Calculated properties

Cu(111) (clean surface), bis(ethylcyclopentadienyl)ruthenium adsorbed on a full inhibitor layer of aniline (bound by aniline → C6H6N* + ½ H2; 5.4 per nm²), less one molecule per cell,, 1.48 nm² periodic slab model; transition-state theory on optB88-vdW//r2SCAN+rVV10 (remark: not checked against measurements; with estimated vibrations); molecular desorption activation energy from the local Arrhenius slope at 250 °C 0.78 eV; 150 °C rate constant for desorption as the intact molecule, as log10(k/s⁻¹) 8.9; 250 °C rate constant for desorption as the intact molecule, as log10(k/s⁻¹) 10.7; 350 °C rate constant for desorption as the intact molecule, as log10(k/s⁻¹) 11.9
O-site N dopant in amorphous InGaZnO (In/Ga/Zn = 1/3/2), charge 0, with N bonded to Ga at 1.85 Å, Zn at 1.91 Å, Zn at 2.14 Å, In at 2.35 Å; r2SCAN (remark: a learned potential made the glass); atoms-in-molecules (AIM) charge on that nitrogen atom -1.24 e
gas-phase dissociative electron attachment e⁻ + InMe(OH) → InMe⁻ + OH; PBE0-D3(BJ)//ωB97X-D3(BJ) (remark: not checked against measurements); thermochemical onset at 0 K 2.20 eV
gaseous RuEt(CO), name: carbonyl(ethyl)ruthenium; ωB97X-D3(BJ); net Hirshfeld charge on the Ru atom 0.27 e; Hirshfeld charge of the ethyl ligand -0.09 e; total Hirshfeld charge of the carbon monoxide ligand -0.18 e; Hirshfeld ρs(Ru) 0.99; ethyl ligand spin population from Hirshfeld analysis 0.01; sum of Hirshfeld spin populations on C and O of the carbonyl ligand 0.00
CrB-type TaB, (100) single crystal, transport along [001], fully diffuse surface scattering (p = 0); r2SCAN + a Boltzmann size-effect model (remark: not checked against measurements; its bulk resistivity comes from a calculation that missed its lab check); 295 K resistivity of a square nanowire, 5 nm × 5 nm cross-section 33.7 uOhm cm; 295 K resistivity of a square nanowire, 10 nm × 10 nm cross-section 20.9 uOhm cm; 295 K resistivity of a square nanowire, 20 nm × 20 nm cross-section 14.3 uOhm cm
amorphous SiO2 surface with an OH density of 4.1 nm⁻², (cyclopentadienyl)tris(dimethylamido)hafnium adsorbed on a full inhibitor layer of 2,2,6,6-tetramethyl-3,5-heptanedione (enol) (bound by Hthd + OH* → C11H19O2* + H2O; 1.4 per nm²), 1.45 nm² periodic slab model; ωB97M-V//r2SCAN+rVV10 (remark: not checked against measurements; one patch of a glass that a learned potential made; the reference layer relaxed to a lower form; the slab has a lower form); molecular ΔE_ads (negative for binding) -1.07 eV
single Na atom on freestanding 1H-MoSe2 monolayer with one Se vacancy in the top Se layer, activated state for permeation through the membrane; r2SCAN+rVV10; atom height above the monolayer mid-plane -1.08 Å; Na Bader charge 0.77 e; Hirshfeld-partitioned spin magnetization on Na 0.01 Bohr magnetons; N↑ − N↓ 1 Bohr magnetons; nearest-neighbour Na–Se distance 2.43 Å; nearest-neighbour Na–Mo distance 2.62 Å
Pca2₁ HfO2 with 6.25% Bi on cation sites, compensated by vacancies on 1.56% of O sites, stress-free, single Hf30Bi2O63 special quasirandom structure, collective polarization reversal through the Pbcm intermediate with oxygen crossing the cation planes; LDA (remark: the same calculation in r2SCAN+rVV10 missed its lab check; real films switch at far lower fields); Ec (intrinsic, max. path slope, forward) 19.6 MV/cm; intrinsic coercive field from the maximum slope of the switching path, backward 17.0 MV/cm
appearance of Br⁺ from gaseous VOBr3 under electron impact (co-products: VOBr2 + 2 e⁻); PBE0-D3(BJ)//ωB97X-D3(BJ) (remark: not checked against measurements); thermochemical onset at 0 K 14.36 eV
freestanding HfO2 membrane with (011) faces and 8 cation layers, derived from the polar oIII polymorph (Pca2_1), ε_biaxial = -3%, 1 OH⁻(ads) on P+ and 1 H⁺(ads) on P− per cell of area 35 Å², polar axis ∥ [001]; PBEsol on r2SCAN+rVV10 geometries (remark: not checked against measurements; it may have no barrier to the lower form; only metastable); surface energy γ (mean of both faces, relative to the equally strained crystal and free H2O at 0 K) 1.09 J m⁻²; energy relative to the bulk monoclinic (P21/c) phase without strain and free H2O at 0 K 434.4 meV per cation; E_ads per charge pair put on the faces of the bare film by taking up H2O (negative if favourable) -4.357 eV
InGaZnO4 (R3m) containing 1.4×10²¹ cm⁻³ of W_Zn defects (11.1% of Zn sites), gallium and zinc occupying different crystal layers, neutral dopant superlattice, r2SCAN cell parameters of the undoped host, site symmetry m (Cs), SOC excluded; r2SCAN (remark: not checked against measurements); mean energy of the second-lowest majority-spin W d level in the conduction band (above the valence band edge) 4.66 eV; bottom of the second-lowest majority-spin W d level in the conduction band (above the valence band edge) 4.56 eV; top of the second-lowest majority-spin W d level in the conduction band (above the valence band edge) 4.81 eV; filling of the second-lowest majority-spin W d level in the conduction band 0.0 %; share on W of the second-lowest majority-spin W d level in the conduction band 61 %
wurtzite GaN with Dy on 25% of the cation sites, stress-free, one quasi-random Ga36Dy12N48 cell, single domain; r2SCAN+rVV10 (remark: not checked against measurements); piezoelectric constant e33 1.52 C m⁻²; piezoelectric constant e31 -0.61 C m⁻²; piezoelectric constant e15 -0.34 C m⁻²; effective e31 of a clamped film -1.31 C m⁻²
gas-phase dissociative ionization e⁻ + GaMe2(NiPr2) → GaMe2⁺ + NiPr2 + 2 e⁻; ωB97M-V//ωB97X-D3(BJ) (remark: not checked against measurements); thermochemical onset at 0 K 9.23 eV
SiH2Cl2 adsorbed on bare InP(110), coverage 0.68 per nm², reacted: split into SiH2Cl (on P) and Cl (on In), 1 Si-Cl bond opened; r2SCAN+rVV10 (remark: this method missed its lab check; other products may be lower); energy of reactive adsorption from the gas phase, negative for exothermic adsorption -1.34 eV
the gas-phase reaction BMe2(CF3) → BMe(CF3) + Me; a collision-limit estimate on PBE0-D3(BJ) (remark: not checked against measurements); upper bound on log10(k∞/s⁻¹) at 200 °C -30.2; upper bound on log10(k∞/s⁻¹) at 300 °C -21.7; upper bound on log10(k∞/s⁻¹) at 400 °C -15.7
InN(0001) with H background coverage around the reaction site, reaction In(CH3)3(g) + NH2* → NH(In(CH3)2)* + CH4(g) (exchange with a surface group; the two bonds swap partners) at a surface In atom, θ(H) = 3/4, H adsorbed on a neighbouring In atom, in-plane cell area 1.30 nm²; RPBE//r2SCAN+rVV10 (remark: not checked against measurements; the surface rearranged as it relaxed); pre-reaction adsorption energy, negative when bound 0.31 eV; reaction energy after desorption of the gaseous product, relative to the separated reactants -0.62 eV; reaction energy from separated reactants to adsorbed products, before desorption -0.46 eV; energy needed to release the adsorbed product into the gas phase -0.16 eV
the reaction SiH2Br* → SiH2* + Br* on Si-terminated TiSi(210) (axes b < c < a); RPBE//rev-vdW-DF2; activation energy from the adsorbed reactant 0.06 eV
loss of one H atom from adsorbed AlH(CH2CHCH2) to the Al/Ir-terminated IrAl(110) surface, leaving Al(CH2CHCH2)* and H*; rev-vdW-DF2 (remark: this method missed its lab check); activation energy from the adsorbed reactant 0.16 eV
Si vacancy near the SiO2/Si(110) interface, Δz = 2.9 Å into Si from interface 1, site with coordination 4 (all Si); HSE06 (remark: one site in one model; a nearby site is lower; a lower state of another sort isn't counted; this method missed its lab check); -1/-2 CTL with respect to the VBM of Si 1.04 eV; Ec − E(-1/-2), Si 0.09 eV; (-1/-2) charge transition level above the a-SiO2 VBM 4.58 eV; (-1/-2) charge transition level below the CBM of amorphous SiO2 2.89 eV
hydrogenated amorphous silicon, with 10% H (modelled as H12Si108), reaction Si-H + HF → Si-F + H2 of one molecule with one Si-H bond, at one 1.5 Å bond picked for a low product, with the attacked Si bonded to 1 H and 3 Si, and the leaving H to 1 Si; rev-vdW-DF2 on r2SCAN+rVV10 geometries (remark: the same calculation in r2SCAN+rVV10 missed its lab check on reaction energies; a learned potential made the glass; some cells of the glass have a lower form); reaction energy (relative to the gas-phase molecule and pristine glass, by-product in the gas phase, negative if exothermic) -1.10 eV
bare W(110), reaction MoCl5 → MoCl4* + Cl* at a full inhibitor layer of 2,2,6,6-tetramethyl-3,5-heptanedione (enol) (bound by Hthd → C11H19O2* + ½ H2; 1.3 per nm²), 1.48 nm² cell, gas at 10 Pa; transition-state theory on optB88-vdW//r2SCAN+rVV10 (remark: not checked against measurements; from a constrained structure, not a true saddle; other bonds change too; with estimated vibrations); log10 of the net rate per site in s⁻¹ at 250 °C, ignoring competing reactions 4.1; log10 of the net rate per site in s⁻¹ at 400 °C, ignoring competing reactions 4.1; log10 of the net rate per site in s⁻¹ at 550 °C, ignoring competing reactions 4.0
isolated neutral Nb–Sn atom pair, state: lowest found, energy reference: free atoms; scalar-relativistic Hartree-Fock (remark: not checked against measurements); V(r = 0.8 Å) 600.6 eV; V(r = 0.9 Å) 371.8 eV; V(r = 1 Å) 240.9 eV; V(r = 1.1 Å) 161.4 eV; V(r = 1.2 Å) 110.1 eV; V(r = 1.3 Å) 75.36 eV
bare Ir(111) slab, intact adsorbed AlEt3, areal coverage of 0.98 per square nanometer; r2SCAN on r2SCAN+rVV10 geometries (remark: partly dissociated, with a bond stretched by over 18%); WF after adsorption 4.44 eV
O-vacancy defect near the Hf0.5Zr0.5O2(100) (orthorhombic)/SiO2 (amorphous) interface, 5.0 Å into the amorphous SiO2 from interface 1, total charge 0, reaction: Si-Si + a free H atom → Si• + H-Si, or a bridge of H; HSE06 (remark: one path at one site in one model; may include a change elsewhere in the stack; not checked against measurements); energy of the initial state relative to the neutral site alone and a free H atom 0.03 eV; energy of the transition state relative to the neutral site alone and a free H atom 0.08 eV; energy of the final state relative to the neutral site alone and a free H atom -1.33 eV
Rh(111) surface reaction step RhF6(s) + AlH2(s) → RhF5(s) + AlH2F(s), with (s) denoting an adsorbed surface species; optB88-vdW//rev-vdW-DF2 (remark: this method puts whole depositions too far uphill; a bond is so stretched that an adsorbate may be little more than its pieces); reaction energy with each species adsorbed separately -3.35 eV
SiH3(NMe2) on the adsorbate-free Pt(111) surface, coverage 0.94 per nm², reacted: split into SiC2H6N (on Pt) and 3 × H (on Pt), 3 Si-H bonds opened; rev-vdW-DF2 (remark: the same calculation in r2SCAN+rVV10 missed its lab check); energy of reactive adsorption from the gas phase, negative for exothermic adsorption -4.00 eV
As substituting for Si at the coincidence interface of C54 TiSi2(001) with Ta-terminated WC-type TaN(0001), one solute atom in 1.38 nm², cells matched 7:19 at the surfaces, in-plane twist 4.2°, TaN strains -1.2% and -1.8%, abc setting ordered shortest to longest; PBEsol (remark: the same calculation in r2SCAN missed its lab check; an idealized interface, with no sites tried inside the TaN; the conductor would break within itself first); change in ideal work of separation per segregant atom, Rice-Wang thermodynamic model, segregant on the TaN fracture surface (negative if embrittling) -1.03 eV
gaseous Mo(NtBu)2(NH2)2, name: diamidobis(tert-butylimido)molybdenum; ωB97M-V//ωB97X-D3(BJ); contribution of molybdenum 4d atomic orbitals to the molecular orbital holding the excess electron in the relaxed anion 66 %; contribution of nitrogen 2p atomic orbitals to the molecular orbital holding the excess electron in the relaxed anion 18 %; contribution of hydrogen 1s atomic orbitals to the molecular orbital holding the excess electron in the relaxed anion 4 %; contribution of molybdenum 5s atomic orbitals to the molecular orbital holding the excess electron in the relaxed anion 4 %; rms radius of the added electron's orbital at the anion equilibrium geometry 1.6 Å
Σ7 (0001) twist grain boundary in hcp Re; r2SCAN + Landauer transport (remark: this method missed its lab check; may not be converged); RA product 0.581 fΩ m²; mean electron reflectivity 46.8 %; specific Landauer conductance (per unit area) 0.8049 ×10¹⁵ S/m²
Ce-alloyed polar Pca2₁ ZrO2 with Ce on 6.25% of cation sites, relaxed lattice parameters and positions (zero stress), one Zr30Ce2O64 SQS, no configurational averaging; r2SCAN+rVV10; average Bader charge of Ce 2.41 e; average Bader charge of Zr 2.69 e; average Bader charge of O -1.34 e
reaction 2 Zn(C2H5)2(g) + MoO2F2(g) → Mo(s) + 2 Zn(C2H5)F(g) + C2H4(g) + 2 CO(g) + 3 H2(g); ωB97M-V with measured sublimation enthalpies (remark: this method missed its lab check); ΔH(298 K) of reaction 1.66 eV
interstitial O in an Ru(0001)-electroded amorphous SiO2 stack with an areal O excess of 1.1 nm⁻², 5.8 Å from the electrode's outer plane at interface 1, in the amorphous SiO2, 10.5×10¹³ per cm²; r2SCAN (remark: one site in one model; only one void was searched; not checked against measurements); defect formation energy at the electrode Fermi level, referenced to O2 molecules 0.66 eV